* Sn2GeSi [Pmm2, #25]: PBEsol volume 27.6 Å³ per atom